Calculations on the band of the antisymmetric deformation of CH3 bonded to C (mixed with the scissor of CH2 bonded to C and N; antisymmetric deformation of CH3 bonded to N; 6 modes per cell) at the reacting site after the step O-H* + Hf(NEtMe)4 → O-Hf(NEtMe)3* + HNEtMe on amorphous SiO2 with 4.1 OH per nm² (1.5 nm² cell) with r²SCAN+rVV10 (remark: not checked against measurements; one small patch, and a learned potential made the glass; the product may have lower forms) yield an infrared band strength per cell for out-of-plane polarisation of 19 km/mol. With rev-vdW-DF2, we obtain for the band of the N-H stretch of hydrogen-bonded NH2 bonded to two Si (the lower in wavenumber of 2 such; one mode per cell) at the reacting site after the step N-H* + MoF6 → N-MoF5* + HF on NH2/NH-terminated β-Si3N4(0001) (6.0 NH2 nm⁻², 6.0 NH nm⁻²) (1.5 nm² cell) (remark: not checked against measurements; the product may have lower forms) an infrared band strength per cell for out-of-plane polarisation of 3.9 km/mol. Calculations on the band of the antisymmetric Si-N stretch of NH bonded to two Si (one mode per cell) at the reacting site after the step N-H* + SiMe3(NMe2) → N-SiMe3* + HNMe2 on Si(100)-(2×1) with 0.5 ML NH2 and 0.5 ML H (one of each on every dimer, NH2 all on one side of the row) (1.2 nm² cell) with PBEsol (remark: not checked against measurements; the product may have lower forms) yield an infrared band strength per cell for out-of-plane polarisation of 110 km/mol. With r²SCAN+rVV10, we obtain for the band of the P-P stretch of PH2 bonded to P (mixed with the motion of the slab's own bonds; one mode per cell) at the reacting site after the step PH3(g) + H* → PH2* + H2(g) (at a surface P atom; with one H on each dimer) on H-covered In0.5Ga0.5P(001)-2×2 (1.3 nm² cell) (remark: not checked against measurements; the product may have lower forms) an infrared band strength per cell for out-of-plane polarisation of 0.1 km/mol. With PBEsol, we obtain for the band of the N-N stretch of NH bonded to Al and N (mixed with the skeletal bend at Al bonded to four N; one mode per cell) at the reacting site after the step N2H4(g) → N2H3* + H* (at two bonded surface atoms (bare Al and bare N)) on clean AlN(10-10) (1.2 nm² cell) (remark: not checked against measurements; the product may have lower forms) an infrared band strength per cell for out-of-plane polarisation of 13 km/mol. Calculations on the band of the C-H stretch of CH3 bonded to N (the highest in wavenumber of 5 such; one mode per cell) at the reacting site after the step Hf(NMe2)4 → Hf(NMe2)3* + NMe2* on clean Ru(0001) (1.0 nm² cell) with r²SCAN+rVV10 (remark: not checked against measurements; the product may have lower forms) yield an infrared band strength per cell for out-of-plane polarisation of 1.6 km/mol. With rev-vdW-DF2, we obtain for the band of the Mo-F stretch of F bonded to Mo (mixed with the bend of OH bonded to two Al; the lower in wavenumber of 2 such; one mode per cell) at the reacting site before the step O-H* + O-MoF5* → (O)2MoF4* + HF (earlier: MoF6 binds at O-H and loses F as HF) on surface-hydroxylated α-Al2O3(0001) with bridge-bonded OH at an areal density of 15.3 nm⁻² (1.4 nm² cell) (remark: not checked against measurements; less sure, as it couples to atoms that were held) an infrared band strength per cell for out-of-plane polarisation of 15 km/mol. Calculations on the band of the bend of SiH bonded to two Ge and Si (2 modes per cell) at the reacting site after the step SiH4(g) → SiH3* + H* (at the two atoms of one dimer (bare Si and bare Si)) on clean Si0.5Ge0.5(001)-2×1 (2.5 nm² cell) with r²SCAN+rVV10 (remark: not checked against measurements; this method's intensities are noisy on Si and Ge, and weak ones by twofold or more; the product may have lower forms) yield an infrared band strength per cell for out-of-plane polarisation of 0.5 km/mol. With PBEsol, we obtain for the band of the O-H stretch of hydrogen-bonded OH bonded to two Hf (one mode per cell) at the reacting site after the step O-H* + O-HfCl3* → (O)2HfCl2* + HCl (earlier: HfCl4 binds at O-H and loses Cl as HCl) on hydroxylated m-HfO2(-111) with 2.3 terminal and 2.3 bridging OH groups per nm² (1.3 nm² cell) (remark: not checked against measurements; the product may have lower forms) an infrared band strength per cell for out-of-plane polarisation of 33 km/mol. With rev-vdW-DF2, we obtain for the band of the O-H stretch of OH bonded to two Ta (the higher in wavenumber of 2 such; one mode per cell) on amorphous Ta2O5 surface model (OH coverage = 4.7 nm⁻²) (1.3 nm² cell) (remark: not checked against measurements; one small patch, and a learned potential made the glass) an infrared band strength per cell for out-of-plane polarisation of 18 km/mol.